Simulation summary

Formula; Symmetry; Method; Formation energy [eV/atom]
SnSi2CGe2; I-4m2, #119; PET-OMAD-S (machine-learned potential); 0.36
Cu2RbCsO4; Amm2, #38; SevenNet-0 (machine-learned potential); -1.03
ordered W0.5Mo0.5Si2; C2/m, #12; MACE-MPA-0 (machine-learned potential); -0.43
Ti5W3Si6Ge2; Pmm2, #25; PET-OMAD-S (machine-learned potential); -0.37